Computed values

Ba2MgH6 in Fm-3m, #225 by optB88-vdW -> E_f -0.66 eV atom⁻¹
GaAl2As3 in C222 by LDA -> E_f -0.44 eV atom⁻¹
ZrRu3C in Pm-3m, #221 by r2SCAN -> E_f -0.40 eV atom⁻¹
Fr3HBrCl in C2/m, #12 by PBEsol -> E_f -1.27 eV atom⁻¹
La2CuSi in Fm-3m, #225 by MS0 -> E_f -0.31 eV atom⁻¹
Pb2SnS2Te in P-3m1 by WC -> E_f -0.44 eV atom⁻¹
Ge2BiSbTe5 in Cm, #8 by optB88-vdW (remark: doubtful: it includes the strain energy of another functional's geometry) -> E_f -0.09 eV atom⁻¹
Li2CdI4 in P-42m by r2SCAN -> E_f -1.24 eV atom⁻¹
Ti3Pt3Ge2Si in I-4m2 by rev-vdW-DF2 (remark: doubtful: it includes the strain energy of another functional's geometry) -> E_f -0.88 eV atom⁻¹
CuGaAl in F-43m by HSE06 (remark: doubtful: it includes the strain energy of another functional's geometry) -> E_f -0.13 eV atom⁻¹
Lu2OSeF2 in R-3m, #166 by r2SCAN -> E_f -3.60 eV atom⁻¹
AgZnSO4F in C2/c, #15 by SevenNet-l3i5 (machine-learned potential) -> E_f -1.32 eV atom⁻¹
RbCaAs in P4/nmm by PBEsol+D3 -> E_f -1.00 eV atom⁻¹
AlHfZn in I4mm, #107 by LDA -> E_f -0.24 eV atom⁻¹
Sn2GeSi9 in P3m1, #156 by SevenNet-l3i5 (machine-learned potential) -> E_f 0.12 eV atom⁻¹
HgBeZn2S4 in R3m, #160 by r²SCAN+SOC (remark: doubtful: it includes the strain energy of another functional's geometry) -> E_f -0.80 eV atom⁻¹
Co8B3C in P422, #89 by SevenNet-l3i5 (machine-learned potential) -> E_f -0.15 eV atom⁻¹
YNi2Ga2C in P4/mmm, #123 by WC (remark: doubtful: it includes the strain energy of another functional's geometry) -> E_f -0.35 eV atom⁻¹
CsRbMg2P2 in P4mm, #99 by PET-OMAD-S (machine-learned potential) -> E_f -0.64 eV atom⁻¹
ordered Rb0.5K0.5Br in Fm-3m, #225 by RPA@r²SCAN -> E_f -2.05 eV atom⁻¹
In2MnHgF6 in Fm-3m, #225 by rev-vdW-DF2 (remark: doubtful: it includes the strain energy of another functional's geometry) -> E_f -1.88 eV atom⁻¹
ZrTiZnIn in P4mm by PET-OMat-S (machine-learned potential) -> E_f -0.22 eV atom⁻¹
MnZnCl2 in C2/m, #12 by WC (remark: doubtful: it includes the strain energy of another functional's geometry) -> E_f -0.46 eV atom⁻¹
TaGeAs in I4mm, #107 by HSE06 -> E_f -0.31 eV atom⁻¹
ReMoSSe3 in P3m1, #156 by LAK (remark: doubtful: it includes the strain energy of another functional's geometry) -> E_f -0.40 eV atom⁻¹
Ti3Ir2Si3 in P-62m, #189 by PET-OMAD-S (machine-learned potential) -> E_f -0.76 eV atom⁻¹
Cs2CaMgSb2 in P-4m2, #115 by PBEsol -> E_f -0.73 eV atom⁻¹
K2Rb2SeSO6 in P3m1, #156 by r2SCAN -> E_f -1.73 eV atom⁻¹
W2Mo4C5Si in P3m1, #156 by HSE06 (remark: doubtful: it includes the strain energy of another functional's geometry) -> E_f -0.12 eV atom⁻¹
Mg2ZnNi in P4/mmm, #123 by rMS-RPBEl -> E_f -0.08 eV atom⁻¹
KSi in P3m1, #156 by HSE06+D3(BJ) (remark: doubtful: it includes the strain energy of another functional's geometry) -> E_f 0.07 eV atom⁻¹
Cd3ZnSe4 in Cm by HSE06 -> E_f -0.78 eV atom⁻¹